Calculated properties

According to HSE06, B on Si's site near the interface of nitrided SiO2 on the polar faces of 4H-SiC (interface 1 of nitrided SiO2 on Si-face 4H-SiC (0001), 3.7 Å into the 4H-SiC) (remark: one site in one model; shallow levels aren't counted) has a lowest-formation-energy charge state with the Fermi level at the valence band edge of 4H-SiC of 0.00 e and a defect charge state with the Fermi level at the conduction band edge of 4H-SiC of -1 e.